Task: estimate the transition-state theory on ωB97M-V//r2SCAN+rVV10 result for the reaction [CHO2]* + Mo(CO)6 → [CHO2]Mo(CO)5* + CO at a full inhibitor layer of HCOOH (bound by HCOOH + NH2* → CHO2* + NH3; 4.3 per nm²) on amorphous Si$_3$N$_4$ with surface densities of 4.3 NH$_2$ and 4.3 NH per nm² (1.16 nm² supercell, gas pressure 10 Pa) (remark: not checked against measurements; its edge-sharing tetrahedra may be unusually reactive; one patch of a glass that a learned potential made; the separated products may be too high; the slab has a lower form; with estimated vibrations).
Answer: log10 of the desorption rate constant of the gaseous product in s⁻¹ at 250 °C 12.9